Computed values

HSE06 run on SrPSe3 [P21/c], (100) slab, 11.5 Å film finished: EA = 2.9 eV
PBEsol run on Co3Pt3Cu [R3m], Fe dopant on a Co site (site 1 of 3), 16.7% Fe finished: density of states N(E) averaged over approximately EF ± 0.4 eV = 1.071 states/eV per atom, spin polarization near EF = -55.75 %, total magnetization of the cell = 13.61 μB, maximum local spin moment = 2.796 μB
SCAN run on CdSnO3 [P21/m], (010) slab, 11.4 Å film (remark: doubtful: it includes the strain energy of another functional's geometry) finished: specific surface energy = 1.3 J/m^2
MACE-MPA-0 (machine-learned potential) run on MnPt2Ni9 [P-3m1] (remark: without LO-TO splitting) finished: ω_max(Γ) = 263 1/cm
PBEsol run on Pb7Ge5O16 [Pm] (remark: doubtful) finished: mh* (harmonic average over directions) = 1.081 mₑ
r2SCAN run on Sc2BiSbO8 [Immm] finished: electron effective mass = 0.32 mₑ
PBEsol run on K4ZnCdPbSn [Cm] finished: polycrystalline shear wave velocity = 1.475 km/s, Debye temperature from elastic constants = 148.1 K
HSE06 run on Fe5Ni6Si [C2/m], neutral vacant Ni site (next to 6 Fe, 4 Ni and 2 Si), 24-atom cell finished: density of states N(E) averaged over approximately EF ± 0.4 eV = 0.335 states/eV per atom, spin polarization near EF = -34.10 %, total magnetization of the cell = 37.19 μB, maximum local spin moment = 3.286 μB
PBEsol run on LaAuInGa2 [Imm2], (100) slab, 6.5 Å film finished: computed band gap Eg = 0.0 eV
PBEsol run on Rb2Hg2SnI4 [I4/mmm], (101) slab, 18.8 Å film finished: specific surface energy = 0.1 J/m^2
AM05 run on Mg3YRhNi7 [Cm], Cd substituting for Mg (next to 1 Mg, 9 Ni, 3 Rh and 3 Y), 1 in 9 (remark: doubtful: it includes the strain energy of another functional's geometry) finished: substitutional energy = 0.4 eV
HSE06 run on Ga4B3P7 [Cm], neutral vacant P site (site 6 of 7), 42-atom cell finished: computed maximum bandgap in the neighbourhood of the Fermi energy = 0.559 eV, computed electronic gap between occupied and empty levels = 0.559 eV, total magnetization of the cell = 1 μB, maximum local spin moment = 0.319 μB
PBEsol+D3 run on Cd2ZnSe3 [P3m1], (11-20) slab, 10.5 Å film (remark: doubtful: it includes the strain energy of another functional's geometry) finished: specific surface energy = 0.5 J/m^2
r2SCAN run on K2SiF2Br2Cl2 [Fmmm] finished: E_form = -2.2 eV/atom
PBEsol run on ZrNi2Si, (10-10)-oriented film, about 10 Å thick (on the ordered crystal's own axes), with Pd for the outermost Ni finished: average nearest-neighbour interatomic distance = 2.429 angstrom, thickness between the outermost atoms = 9.258 angstrom, nearest-neighbor distance between a substituted site and the rest of the film = 2.435 angstrom
r2SCAN+SOC run on Zr2Sn [I4/mcm], neutral B interstitial, 24-atom cell, Zr-rich finished: ΔEf = 1.0 eV